{"compound": "M'-yttrium orthotantalate", "space_group": "P2/c, No. 13", "system": "(010) face, film thickness 16.3 Å", "method": "vdW-DF2", "valence band maximum below the vacuum level [eV]": 7.77}
{"compound": "tetragonal GeSc₂Te₄", "space_group": "I-4m2, No. 119", "method": "DFT (LDA)", "volume [Å^3/atom]": 27.4}
{"compound": "rhombohedral ordered W₀.₈Mo₀.₂", "space_group": "R-3m, No. 166", "system": "(0001) face, film thickness 18.2 Å", "method": "DFT-PBEsol", "electronic density of states near the Fermi level (within about 0.2 eV) [states/eV per atom]": 0.478}
{"compound": "orthorhombic InAlPSb", "space_group": "Pmm2, No. 25", "method": "DFT (LDA)", "calculated gap between the highest occupied and lowest unoccupied levels [eV]": 0.153}
{"compound": "MoB2", "space_group": "P63/mmc", "system": "C substituting for B (site 2 of 3), 12.5% C", "method": "DFT-PBEsol", "electronic density of states near the Fermi level (within about 0.4 eV) [states/eV per atom]": 0.389}
{"compound": "4H-stannic sulfide", "system": "free-standing 2D crystal, layer count 2", "measured": "SnS2 (P-3m1): ionisation energy = 6.54 eV", "method": "PBEsol+D3(BJ)", "remark": "doubtful", "valence band maximum below the vacuum level [eV]": 6.58}
{"compound": "3C-carborundum", "space_group": "F-43m, No. 216", "system": "neutral lithium at an interstitial site (Liᵢ), simulation box of 32 atoms", "method": "PBE0", "calculated gap between the highest occupied and lowest unoccupied levels [eV]": 0.000}
{"compound": "BiSbSe₂Te", "system": "arsenic substituting for selenium (AsSe) (next to 1 Bi and 2 Sb) in a sheet, substitution level 1/8", "method": "PBE+D3(BJ)", "remark": "doubtful", "net spin magnetisation per cell [μB]": 0.287, "maximum spin magnetic moment on a single atom [μB]": 0.059}